Simulation summary

| Compound | Symmetry | Case | Theory | Remark | Isotropic ²⁹Si hyperfine parameter A_iso [MHz] | Anisotropic HF interaction constant b for ²⁹Si (defined by A∥ = a + 2b) [MHz] |
|---|---|---|---|---|---|---|
| diamond cubic silicon | - | S_Si–C_Si center, charge +1, spin 1/2, about C3v symmetry, nucleus: Si with 4 Si at 2.34 to 2.41 Å, 3.75 Å from the atom with the most spin, mean of 6 alike | DD-PBE0 on HSE06 geometries | sensitive to the k-mesh; the isotropic part lacks core polarization | -9.36 | -1.51 |
| alpha-quartz silica | P3_221, no. 154 | Ge_Si–C_O center, charge 0, spin 1, about C1 symmetry, nucleus: Si with 3 O at 1.60 to 1.62 Å and 1 C at 1.79 Å, 1.79 Å from the atom with the most spin | HSE06 | the isotropic part lacks core polarization | 23.7 | -1.75 |
| 4H-SiC | P63mc | vacancy of Si, 4H polytype, charge -2, spin 1, on the quasi-cubic site of Si, about Cs symmetry, nucleus: Si with 4 C at 1.82 to 1.90 Å, 4.89 Å from the atom with the most spin, mean of 2 alike | HSE06 | not fully relaxed; the isotropic part lacks core polarization | 11.2 | -0.28 |
| β-silicon nitride | P6_3/m, no. 176 | V_N–C_N center, charge +1, spin 1/2, on the N site with 3 Si at a mean 1.74 Å and the N site with 3 Si at a mean 1.74 Å, about C1 symmetry, nucleus: Si with 3 N at 1.73 to 1.75 Å and 1 C at 1.82 Å, 1.82 Å from the atom with the most spin | HSE06 | this charge is never the stable one; the isotropic part lacks core polarization | 35.3 | -1.08 |
| disilicon dinitride oxide | Cmc2_1, no. 36 | V_N–O_N center, charge -1, spin 1/2, about C1 symmetry, nucleus: Si with 1 O at 1.70 Å, 1 N at 1.88 Å and 2 Si at 2.25 to 2.36 Å, with the most spin | HSE06 | the isotropic part lacks core polarization | -462 | -24.7 |
| zinc-blende SiGe | F-43m | vacancy of Si, an ordered alloy, charge -1, spin 3/2, about Td symmetry, nucleus: Si with 4 Ge at 2.40 to 2.41 Å, 6.17 Å from the atom with the most spin, mean of 12 alike | PBEsol on HSE06 geometries | the isotropic part lacks core polarization | -3.73 | -0.69 |